## the 180° domain wall on (010) in polar orthorhombic (Pca21) ZrO2, with the tetragonal pattern kept and the polar layers shifted by half a cell, strained across the polar axis by +1.5% along a and 0% along b
r2SCAN results
remark: not checked against measurements
areal energy density of the domain wall: 241.5 mJ/m²
barrier to translate the whole wall by one step with each O remaining in its original cation tetrahedron: 42.0 mJ/m²
change in polarization across the wall, with oxygen staying in its cation tetrahedron: 95.9 μC cm⁻²

## 180° DW on (010) in o-Hf0.5Zr0.5O2 (Pca21), with the tetragonal pattern reversed and the polar layers in register, which is locally Pbca, cations ordered in planes that alternate along c
LDA on r²SCAN+rVV10 geometries results
remark: not checked against measurements
areal energy density of the domain wall: -33 mJ/m²
barrier to translate the whole wall by one step with each O remaining in its original cation tetrahedron: 525.9 mJ/m²

## 180° wall between polar domains on the (10-10) plane of wurtzite ZnO, IDB*, zigzag orientation, biaxial strain ε = +3% in the plane normal to [0001]
HSE06 on r²SCAN+rVV10 geometries results
remark: not checked against measurements
areal energy density of the domain wall: 120.6 mJ/m²
ΔE‡ for a one-step displacement of the whole domain wall, per wall area: 150.1 mJ/m²

## 180° DW on (100) in o-Zr0.75Hf0.25O2 (Pca21), with the tetragonal pattern reversed and the polar layers in register, cations ordered with one Hf in each 12-atom cell
r²SCAN+rVV10 results
remark: not checked against measurements
areal energy density of the domain wall: 233.8 mJ/m²
barrier for the whole wall to move one step with oxygen crossing the cation plane: 52.7 mJ/m²
field that removes the barrier for the whole wall to move at 0 K (with oxygen crossing the cation plane): 3.1 MV/cm
polarisation change across the domain wall, with oxygen crossing the cation plane: 133.5 μC cm⁻²
dilatation normal to the domain wall: -6 pm

## the 180° domain wall on (010) in polar orthorhombic (Pca21) HfO2, with the tetragonal pattern reversed and the polar layers in register, which is locally Pbca, strained across the polar axis by +3% along a and 0% along b
PBEsol results
remark: not checked against measurements
areal energy density of the domain wall: 7.4 mJ/m²
barrier to translate the whole wall by one step with each O remaining in its original cation tetrahedron: 700.9 mJ/m²
change in polarization across the wall, with oxygen staying in its cation tetrahedron: 95.0 μC cm⁻²

## 180° wall between polar domains on the (31-40) plane of wurtzite GaN, at +2% biaxial strain transverse to the polar axis, IDB* domain wall, kink-to-kink distance 3½ cells, step carried by the kinks already present
PBEsol results
remark: not checked against measurements
areal energy density of the domain wall: 313.4 mJ/m²
ΔE‡ for a one-step displacement of the whole domain wall, per wall area: 126.4 mJ/m²
polarization change across the domain wall: 253.0 μC cm⁻²

## 180° wall between polar domains on the (10-10) plane of wurtzite Zn0.833Mg0.167O, IDB* zigzag wall, one random alloy configuration, 216-site supercell
LDA on r²SCAN+rVV10 geometries results
remark: not checked against measurements
areal energy density of the domain wall: 184 mJ/m²
average barrier to domain-wall displacement by one step with the wall constrained to stay planar: 249 mJ/m²

## (11-20) 180° domain wall in R3c LiTaO3, the Y wall
LDA on r²SCAN+rVV10 geometries results
remark: not checked against measurements
areal energy density of the domain wall: 64.9 mJ/m²
ΔE‡ for a one-step displacement of the whole domain wall, per wall area: 26.6 mJ/m²